According to HSE06, the lithium interstitial next to a beryllium atom occupying a gallium lattice site in beta-Ga<sub>2</sub>O<sub>3</sub> in C2/m, no. 12 (charge +1, spin 1/2, on the Ga site with 4 O at a mean 1.84 Å, about Cs symmetry, nucleus: Ga with 6 O at 1.91 to 2.08 Å, 2.08 Å from the atom with the most spin, mean of 2 alike) (remark: the isotropic part lacks core polarization) has a Fermi contact term for ⁶⁹Ga of -52.8 MHz and an anisotropic part (A∥ − a<sub>iso</sub>)/2 of the ⁶⁹Ga hyperfine interaction of 0.46 MHz.